With DFT-r2SCAN, we obtain for Si(111) covered by Mo$_3$Si an interfacial energy γ of 1.17 J/m2. Calculations on InGaAs$_2$(110) covered by WC with DFT-r2SCAN yield an interfacial energy γ of 2.43 J/m2. Calculations on BeTe(001) covered by Pt with DFT-r2SCAN yield an interfacial energy γ of -0.762 J/m2. With DFT-r2SCAN, we obtain for Pt on Ga2AsSb(110) an interfacial energy γ of -1.34 J/m2. Calculations on SiGe(110) covered by K with DFT-r2SCAN yield an interfacial energy γ of 0.314 J/m2. With DFT-r2SCAN, we obtain for CdS(10$\bar{1}$0) covered by NbSi$_2$ an interfacial energy γ of 1.51 J/m2. Calculations on ZnS(110) covered by NiGe with DFT-r2SCAN yield an interfacial energy γ of 1.38 J/m2. With DFT-r2SCAN, we obtain for Cd$_2$SeTe(110) covered by Au an interfacial energy γ of 0.664 J/m2.